{"compound": "silylated α-cristobalite SiO2(101) (OSiMe3 coverage 2.4 nm⁻², OH coverage 2.4 nm⁻²)", "system": "band of the antisymmetric Si-C stretch of CH3 bonded to Si (mixed with the rock of CH3 bonded to Si; motion of the slab's own bonds; one mode per cell) at the reacting site before the step O-H* + HfCl4 → O-HfCl3* + HCl, cell covering 1.6 square nanometres", "method": "rev-vdW-DF2", "remark": "not checked against measurements; one of several forms of this termination; less sure, as it couples to atoms that were held", "IR band intensity per simulation cell (electric field along the surface normal) [km/mol]": 2.1}